Calculated properties

monoclinic HfO2 (space group P21/c), C on O's site next to Nb on Hf's site, in its lowest form at each charge
functional: DD-r2SCAN
remark: not checked against measurements
relaxation volume of the defect with charge -2, electron chemical potential at the VBM: 8.5 Å3
Ω_rel for q = -2 with EF at the conduction-band minimum: 6.0 Å3